DFT results

OH-containing amorphous SiO2 (OH/Si molar ratio 1/6, cell composition Si36O75H6), reaction Si-OH + H2S → Si-SH + H2O of one molecule with one Si-OH bond, at one 1.61 Å bond picked as typical, with the attacked Si bonded to 4 O, and the leaving O to 1 H and 1 Si at an angle of 117° to the bond, with the molecule beside it, before it reacts by r2SCAN+rVV10 (remark: the glass is a bond-switching model) => atoms-in-molecules (AIM) charge on the Si undergoing attack 3.26 e, QTAIM charge of the leaving O atom -1.48 e, Bader effective charge of the S atom originating from the molecule 0.10 e, transferred-H Bader charge -0.01 e